First-principles data

Compound & Case & Functional & Remark & log10 of the forward rate constant from the adsorbed state (s⁻¹) at 250 °C \\
\hline
methylated amorphous SiO$_{2}$ model of SiOCH (2.8 × 10¹⁴ Si-CH$_{3}$/cm², 1.4 × 10¹⁴ OH/cm²) following chemisorption by O-H* + MoOCl$_{4}$ → O-MoOCl$_{3}$* + HCl & reaction MoOCl3* + H2 → MoHCl3(OH)*, in-plane cell area 1.45 nm², pressure of the gas 10 Pa & transition-state theory on rev-vdW-DF2//r²SCAN+rVV10 & not checked against measurements; one patch of a glass that a learned potential made; the reference surface relaxed to a lower form; the slab may have a lower form; with estimated vibrations & -9.2 \\
amorphous Si$_{3}$N$_{4}$ surface with 4.3 NH$_{2}$ nm⁻² and 4.3 NH nm⁻² & reaction Mo(CO)6 → Mo(CO)5* + CO at a full inhibitor layer of butanoic acid (bound by nPrCOOH + NH2* → C4H7O2* + NH3; 4.3 per nm²), in-plane cell area 1.16 nm², pressure of the gas 10 Pa & transition-state theory on HSE06-D3(BJ)//r²SCAN+rVV10 & not checked against measurements; its edge-sharing tetrahedra may be unusually reactive; one patch of a glass that a learned potential made; the slab has a lower form; with estimated vibrations & -11.9 \\
non-crystalline HfO$_{2}$ with 6.7 surface OH groups per square nanometer & reaction [C2H5O]* + Hf(NMe2)4 → NMe2* + [C2H5O]Hf(NMe2)3 (Hf(NMe2)4 = tetrakis(dimethylamido)hafnium) at a full inhibitor layer of ethanol (bound by EtOH + OH* → C2H5O* + H2O; 5.9 per nm²), less one molecule per cell,, in-plane cell area 1.19 nm², pressure of the gas 10 Pa & transition-state theory on rev-vdW-DF2//r²SCAN+rVV10 & not checked against measurements; a higher saddle may lie on the way; an unconfirmed saddle; one patch of a glass that a learned potential made; with estimated vibrations & -16.6 \\